Computed values

## LuOs2 in P63/mmc, (11-20) top surface, current along [0001], single crystal with fully diffuse surfaces
r²SCAN + a Boltzmann size-effect model results
remark: not checked against measurements; its bulk resistivity comes from a calculation that missed its lab check; the mean free path is too short for Boltzmann transport to be reliable
thin-film resistivity at 295 K and 5 nm thickness: 51.5 uOhm cm
thin-film resistivity at 295 K and 10 nm thickness: 49.7 uOhm cm
thin-film resistivity at 295 K and 20 nm thickness: 48.8 uOhm cm